* alpha-beryllium oxide, Mo diffusing interstitially, path: the lowest for long-range travel within one plane, charge +2: DFT (PBEsol) (remark: the supercell may bias an open shell's anisotropy; not checked against measurements) slope of the migration barrier with tensile biaxial strain in the (001) plane -49 meV/%, slope of the migration barrier with tensile strain under uniaxial stress along [100] (minimum over orientations) -67 meV/%, slope of the migration barrier with tensile strain under uniaxial stress along [100] (maximum over orientations) 46 meV/%
* hafnon (hafnium silicate), Fe diffusing interstitially, path: the lowest for long-range travel along one line, charge +3: DFT (PBEsol) (remark: the supercell may bias an open shell's anisotropy; not checked against measurements) slope of the migration barrier with tensile biaxial strain in the (001) plane -42 meV/%, slope of the migration barrier with tensile strain under uniaxial stress along [100] -20 meV/%